formula & case & theory & remark & segregation energy, E(Ti at this site) − E(Ti at film center) [eV per Ti] \\
\hline
substrate-free Hf$_{0.5}$Zr$_{0.5}$O$_2$ film 6 cation layers thick, cut parallel to the (111) plane of the monoclinic P21/c crystal & Hf and Zr in alternate planes, bare, doped with 1 Ti for Hf per 49 Å² cell, dopants in the outermost cation layer & one-shot HSE06 on r2SCAN+rVV10 orbitals and geometries & the same calculation in r2SCAN+rVV10 missed its lab check & -0.440 \\
a free-standing (010) film of 6 cation layers cut from polar orthorhombic (Pca21) HfO2 & polar axis c, 2×1 cell, bare, doped with 1 Ti for Hf per 53 Å² cell, dopants in the outermost cation layer at the face with the higher vacuum level before doping & PBEsol on r2SCAN+rVV10 geometries & the same calculation in r2SCAN+rVV10 missed its lab check & -0.748 \\